Q: What does AM05 give for a neutral Pb vacancy (site 2 of 2) in Pb3Sn2S5 (space group C2/m) (30-atom cell)?
A: The calculated largest spacing between adjacent energy levels near the Fermi level is 0.254 eV and the calculated HOMO-LUMO gap is 0.000 eV.

Task: estimate the DFT (PBE) result for CoAl₆ (space group Immm) (remark: without LO-TO splitting).
Answer: top zone-centre optical mode 415 cm^-1

Q: What does DFT (PBE) give for Sc₂InN₃ (space group C2/m)?
A: The formation energy is -1.11 eV/atom.

Task: estimate the DFT (PBEsol) result for a (101) slab of cupric oxide (space group P4₂/mmc) (5.0 Å thick film).
Answer: mean density of states in a window of roughly ±0.2 eV centred on EF 0.667 states/eV per atom

Task: estimate the DFT (PBE) result for rhombohedral potassium niobate.
Answer: theoretical density 4.453 g cm⁻³, mean nearest-neighbor separation 2.069 Å, unit-cell parameter a 5.737 Å, c lattice constant 7.065 Å and average nearest-neighbor distance around K (CN = 6) 2.826 Å
In the lab, KNbO3 (orthorhombic, Amm2) shows a density of 4.617 g/cm³.

Q: What does DFT-LDA give for a (010) slab of ordered Zr₀.₂₅Ti₀.₇₅O₂ (space group Cmmm) (9.8 Å thick film)?
A: The IP is 7.33 eV.

Task: estimate the DFT (PBE) result for Pt2GeSi (space group P21/m).
Answer: unit-cell parameter a 5.733 Å, lattice parameter b 3.669 Å, c lattice constant 6.127 Å, theoretical density 12.65 g cm⁻³, mean nearest-neighbor separation 2.458 Å and angle β between the conventional lattice vectors a and c 90.34 degrees

Q: What does DFT (PBEsol) give for ZnCd₂F₂Br₄ (space group I4/mmm) (remark: doubtful: the cell and its end members may not have kept one structure)?
A: The ΔE_mix vs. I4/mmm Cd₃F₂Br₄ and I4/mmm Zn₃F₂Br₄ is 17.20 meV atom⁻¹.

Task: estimate the DFT (PBE) result for the (0001) surface of dhcp Pd (space group P63/mmc) (11.3 Å film).
Answer: E_vac − EF 5.23 eV
Measurements on Pd (Fm-3m) find a work function of 5.12 eV (given as chemical potential of solid metal).

Task: estimate the LDA+U result for a neutral Hf vacancy in HfTiTe4 (space group P-3m1) (24-atom cell).
Answer: mean density of states in a window of roughly ±0.4 eV centred on EF 0.536 states/eV per atom

Task: estimate the HSE06@PBE result for BiSbS₂I₂ (space group Pmc2₁).
Answer: calculated Eg 2.25 eV

Q: What does HSE06 hybrid DFT give for Cs₄SnTe₂S₂ (space group Cmm2) (remark: doubtful: it includes the strain energy of another functional's geometry)?
A: The ΔE_mix vs. P-43m Cs₄SnS₄ and P-43m Cs₄SnTe₄ is 22.22 meV atom⁻¹.

Q: What does DFT (PBEsol) give for CsCl-type PdIn?
A: The mean atomic volume is 17.1 Å³/atom.

Task: estimate the PET-OMat-S (machine-learned potential) result for CoNiP2 (space group Pmma).
Answer: mean atomic volume 12.2 Å³/atom

Q: What does DFT (PBE) give for WMoGeSi₃ (space group Pm) (remark: doubtful: it includes the strain energy of another functional's geometry)?
A: The formation energy is -0.30 eV/atom.

Task: estimate the r2SCAN meta-GGA result for Zr₃C₂ (space group R-3c).
Answer: mean atomic volume 15.5 Å³/atom